Simulation summary

At the ωB97M-V//ωB97X-D3(BJ) level, the post-reaction complex of the ligand exchange CoCl2 + Al(CH3)3 → Co(CH3)Cl + Al(CH3)2Cl in the gas phase (quartet PES) (remark: not checked against measurements) shows a ΔH_298 with respect to the isolated reactants of -148.4 kJ/mol.
At the harmonic transition-state theory on r²SCAN+rVV10//rev-vdW-DF2 level, the reaction Rh(Me-amd)* + H* → Rh* + HMe-amd* on Rh(111) (HMe-amd: N,N'-dimethylacetamidine, Me-amd: N,N'-dimethylacetamidinate) (remark: the same calculation in rev-vdW-DF2 missed its lab check on barriers; the saddle is only one stage's, and another may be higher; DFT didn't follow the whole path; the slab's lower magnetic state isn't used) shows a log10(kf/s⁻¹) at 200 °C, per site at unit coverages of 5.7, a log10(kf/s⁻¹) at 300 °C, per site at unit coverages of 7.1, a log10(kf/s⁻¹) at 400 °C, per site at unit coverages of 8.1 and a log10(k_rev/s⁻¹) at 300 °C, per site at unit coverages of 10.6.